Computed values

compound & theory & result \\
\hline
film of cubic KCl(100) on orthorhombic P(010) & r²SCAN+rVV10 with HSE06 band edges & valence band offset (KCl relative to P) -2.90 eV; conduction band offset (KCl relative to P) 3.30 eV \\
Fm-3m CaO(100) on R-3m RbLaO2(10-14) & r²SCAN+rVV10 with HSE06 band edges & valence band offset (CaO relative to RbLaO$_{2}$) -0.0811 eV; conduction band offset (CaO relative to RbLaO$_{2}$) 0.485 eV \\
film of rhombohedral Bi$_{2}$Te$_{3}$(0001) on rhombohedral ZnGeO$_{3}$(0001) & r²SCAN+rVV10 with HSE06 band edges & valence band offset (Bi$_{2}$Te$_{3}$ relative to ZnGeO$_{3}$) 1.86 eV; conduction band offset (Bi$_{2}$Te$_{3}$ relative to ZnGeO$_{3}$) -2.34 eV \\
film of tetragonal KAlF$_{4}$(001) on monoclinic BiVO$_{4}$(010) & r²SCAN+rVV10 with HSE06 band edges & valence band offset (KAlF$_{4}$ relative to BiVO$_{4}$) -0.859 eV; conduction band offset (KAlF$_{4}$ relative to BiVO$_{4}$) 5.70 eV \\
film of cubic NaCl(110) on cubic La$_{2}$Hf$_{2}$O$_{7}$(110) & r²SCAN+rVV10 with HSE06 band edges & valence band offset (NaCl relative to La$_{2}$Hf$_{2}$O$_{7}$) -0.556 eV; conduction band offset (NaCl relative to La$_{2}$Hf$_{2}$O$_{7}$) 0.225 eV \\
film of rhombohedral Al$_{2}$O$_{3}$(0001) on cubic CsF(110) & r²SCAN+rVV10 with HSE06 band edges & valence band offset (Al$_{2}$O$_{3}$ relative to CsF) 1.03 eV; conduction band offset (Al$_{2}$O$_{3}$ relative to CsF) 1.88 eV \\
rock-salt MgO(100) grown on tetragonal Cu2ZnGeS4(110) & r²SCAN+rVV10 with HSE06 band edges & valence band offset (MgO relative to Cu$_{2}$ZnGeS$_{4}$) -1.54 eV; conduction band offset (MgO relative to Cu$_{2}$ZnGeS$_{4}$) 3.49 eV \\
film of hexagonal ZnO(11-20) on monoclinic HfS$_{3}$(001) & r²SCAN+rVV10 with HSE06 band edges & valence band offset (ZnO relative to HfS$_{3}$) 0.241 eV; conduction band offset (ZnO relative to HfS$_{3}$) 0.825 eV \\